DFT results

Crystal, Method, Remark, Result
a-Sc₀.₇La₀.₃O₁.₅ on top of 4H-SiC, r²SCAN with hybrid band edges, a learned potential made the glass, valence band offset (4H-SiC relative to Sc₀.₇La₀.₃O₁.₅) 2.105 eV
NbC(100) contact to monolayer BiOI, r²SCAN+rVV10 with HSE06 band edges, "this method failed a lab check: a barrier's change between two contacts, against spectra", hole barrier height 2.628 eV
a-HfO₂ with a crystalline Pd₃Zr metal gate, r²SCAN with HSE06 band edges, a learned potential made the glass; doubtful, hole barrier height 3.775 eV
P42/mnm TaO2(110) on R-3m Bi2Se3(0001), r²SCAN+rVV10 with HSE06 band edges, this method failed a lab check: a barrier's change between two metals on one substrate, hole barrier height 0.78 eV
"a-HfO₂ with a crystalline Sc₃Lu metal gate, with 7 interfacial O atoms per nm²", r²SCAN with HSE06 band edges, a learned potential made the glass; doubtful, hole barrier height 4.647 eV
Zr3Sc on amorphous ZrO2, r²SCAN with HSE06 band edges, a learned potential made the glass; doubtful, hole barrier height 4.246 eV
"a-HfSiO₄ with a crystalline WC metal gate, with 7 interfacial O atoms per nm²", r²SCAN with HSE06 band edges, a learned potential made the glass; doubtful, hole barrier height 4.119 eV
"a-ZrO₂ with a crystalline Ta₃HfN₄ metal gate, with 7 interfacial O atoms per nm²", r²SCAN with HSE06 band edges, a learned potential made the glass; doubtful, hole barrier height 3.275 eV
amorphous Ba0.7Sr0.3O1 on GaN, r²SCAN with hybrid band edges, a learned potential made the glass, valence band offset (GaN relative to Ba₀.₇Sr₀.₃O₁) -0.083 eV
"a-Al₂O₃ with a crystalline Nb₃Ta metal gate, with 4.5 interfacial O atoms per nm²", r²SCAN with HSE06 band edges, a learned potential made the glass; doubtful, hole barrier height 4.241 eV
a-Hf₀.₉Al₀.₁O₁.₁₉N₀.₅₁ on top of 4H-SiC, r²SCAN with hybrid band edges, a learned potential made the glass, valence band offset (4H-SiC relative to Hf₀.₉Al₀.₁O₁.₁₉N₀.₅₁) 0.991 eV
a-Hf₀.₈Al₀.₂O₁.₉ on top of GaN, r²SCAN with hybrid band edges, a learned potential made the glass, valence band offset (GaN relative to Hf₀.₈Al₀.₂O₁.₉) 1.017 eV
a-Be₀.₇Si₀.₃O₁.₃ on top of GaN, r²SCAN with hybrid band edges, a learned potential made the glass, valence band offset (GaN relative to Be₀.₇Si₀.₃O₁.₃) 1.666 eV
a-Mg₀.₈Si₀.₂O₀.₈₇N₀.₂₂ on top of 4H-SiC, r²SCAN with hybrid band edges, a learned potential made the glass, valence band offset (4H-SiC relative to Mg₀.₈Si₀.₂O₀.₈₇N₀.₂₂) 1.279 eV
Pd(100) contact to monolayer BiOCl, r²SCAN+rVV10 with HSE06 band edges, "this method failed a lab check: a barrier's change between two contacts, against spectra", hole barrier height 3.499 eV
"a-ZrO₂ with a crystalline Re₃Ni metal gate, with 7 interfacial O atoms per nm²", r²SCAN with HSE06 band edges, a learned potential made the glass; doubtful, hole barrier height 2.842 eV